Calculated properties

| formula | symmetry | functional | energy of formation [eV/atom] |
|---|---|---|---|
| Ba10Al3Ge7 | P63/mcm, no. 193 | DFT-r2SCAN | -0.63 |
| C10H8ClMnN3O2 | P-1, no. 2 | r2SCAN+rVV10 | -0.29 |
| Fe3V2Sb(PO4)6 | R3, no. 146 | r2SCAN+U | -2.25 |
| Sc2Ir5P2 | P4/mmm, no. 123 | DFT-r2SCAN | -0.97 |